Task: estimate the r2SCAN result for the Pt_Pd⁰ defect in Fe1 P1 Pd1 Pt4 (space group No. 123) (28-atom cell) (remark: not the ground state).
Answer: mean density of states in a window of roughly ±0.4 eV centred on EF 0.411 states/eV per atom, spin polarization P close to the Fermi level -42.89 %, net μ_spin per cell 18.39 μB and largest atomic spin magnetic moment 3.620 μB

Q: What does r2SCAN give for Cu2 Rh1 Se4 (space group No. 10)?
A: The mean density of states in a window of roughly ±0.4 eV centred on EF is 0.414 states/eV per atom.

Task: estimate the HSEsol result for the V_Ca⁰ defect in As1 Ca1 Cu1 (space group No. 187) (24-atom cell).
Answer: mean density of states in a window of roughly ±0.4 eV centred on EF 0.208 states/eV per atom

Task: estimate the LDA result for CsCl-type cobalt monosilicide.
Answer: mean density of states in a window of roughly ±0.4 eV centred on EF 0.829 states/eV per atom, spin polarization P close to the Fermi level -11.32 % and largest atomic spin magnetic moment 0.223 μB

Q: What does r2SCAN+SOC give for the B_C defect (site 1 of 3) in C3 Nb2 V2 (space group No. 160) (1 in 12)?
A: The mean density of states in a window of roughly ±0.4 eV centred on EF is 0.563 states/eV per atom.

Q: What does PBEsol give for Sn substituting for Zn in Mg5Zn3 (space group P63/mcm) (1 in 12)?
A: The mean density of states in a window of roughly ±0.4 eV centred on EF is 0.370 states/eV per atom.

Task: estimate the r2SCAN+SOC result for the Sn_As defect in As1 S2 Sc4 Si1 (space group No. 10) (1 in 4) (remark: doubtful: the average over energy may be far from the value at the Fermi level itself, and can even change the other way).
Answer: mean density of states in a window of roughly ±0.4 eV centred on EF 0.256 states/eV per atom

Q: What does PBEsol give for the Sn_As defect in As1 I1 Pb2 (space group No. 160) (1 in 7)?
A: The mean density of states in a window of roughly ±0.4 eV centred on EF is 0.152 states/eV per atom.

Q: What does HSE12 give for Hf3 N8 Zr5 (space group No. 2)?
A: The mean density of states in a window of roughly ±0.4 eV centred on EF is 0.249 states/eV per atom.

Q: What does HSE06 give for Ga5 In1 N5 Sb1 (space group No. 156)?
A: The mean density of states in a window of roughly ±0.4 eV centred on EF is 0.075 states/eV per atom.

Task: estimate the LDA result for MnP-type nickel germanide.
Answer: mean density of states in a window of roughly ±0.4 eV centred on EF 0.326 states/eV per atom

Task: estimate the HSE06 result for Ir1 Pt3 Sc2 (space group No. 166).
Answer: mean density of states in a window of roughly ±0.4 eV centred on EF 0.732 states/eV per atom, modulus of rigidity (Hill average) 80.24 GPa, isotropic Young's modulus in the Voigt–Reuss–Hill (VRH) scheme 213.1 GPa, c11 338.0 GPa, c12 163.2 GPa and c13 130.1 GPa

Q: What does PBEsol give for the V_Ag⁰ defect in Ag1 Co4 Ni3 (space group No. 10) (32-atom cell)?
A: The mean density of states in a window of roughly ±0.4 eV centred on EF is 1.170 states/eV per atom, the spin polarization P close to the Fermi level is -69.85 %, the net μ_spin per cell is 34.82 μB and the largest atomic spin magnetic moment is 1.795 μB.

Q: What does r2SCAN+D3(BJ) give for the Ga_i⁰ defect in Ga1 O8 Pt3 (space group No. 166) (24-atom cell)?
A: The mean density of states in a window of roughly ±0.4 eV centred on EF is 0.339 states/eV per atom.

Q: What does TASK give for Ga1 Hf4 Zn1 (space group No. 124)?
A: The mean density of states in a window of roughly ±0.4 eV centred on EF is 0.907 states/eV per atom.

Task: estimate the r2SCAN+SOC result for ScRhPt2 (space group P4/mmm).
Answer: mean density of states in a window of roughly ±0.4 eV centred on EF 0.750 states/eV per atom